Calculated properties

r²SCAN+rVV10 predicts that Li2PbCeCl8 (P-1) has a Pb 6s orbital occupancy per atom of 2.0, a normalized first moment of the occupied Pb 6s projected density of states about the VBM of -5.74 eV, a Pb 6p orbital occupancy per atom of 1.2, a Ce 5d orbital occupancy per atom of 2.0, a Ce 4f orbital occupancy per atom of 1.0 and a normalized first moment of the occupied Ce 4f projected density of states about the VBM of -1.40 eV.